{"compound": "CuO3Pt2 (13-1) surface", "space_group": "C2/m, #12", "method": "r²SCAN", "adsorption energy of H2O calculated with the r²SCAN functional [eV]": -0.85, "adsorption energy of NH3 calculated with the r²SCAN functional [eV]": -1.64, "r²SCAN relative adsorption energy ΔΔE_ads(H2O − NH3) [eV]": 0.80}
{"compound": "BiInLa", "space_group": "P4/nmm, #129", "method": "r²SCAN+rVV10", "cell volume per atom [A^3/atom]": 32.3}
{"compound": "C3Ge2Ti4", "space_group": "R-3m, #166", "method": "r²SCAN", "ΔHf [eV per atom]": -0.81}
{"compound": "NbCoSi2", "space_group": "Pbam", "method": "r²SCAN", "ΔHf [eV per atom]": -0.58}
{"compound": "Ge4Ta3Y2", "space_group": "P21/c, #14", "method": "r²SCAN", "average energy of a set of vacancies [eV]": 2.37}
{"compound": "CeCuSi", "space_group": "P63/mmc, #194", "method": "r²SCAN", "density ρ [g/cm^3]": 6.26, "decomposition energy (negative if stable) [meV atom⁻¹]": -50, "E_coh per atom [eV per atom]": 4.81, "DOS(EF) [per eV per atom]": 0.60}
{"compound": "Cd10F4O4P2S9", "space_group": "P-4, #81", "method": "r²SCAN+rVV10", "ΔHf [eV per atom]": -1.40}
{"compound": "CuSiO3", "space_group": "C2/m", "system": "(20-1) surface", "method": "r²SCAN+U+rVV10", "ionization potential (IP) [eV]": 6.90}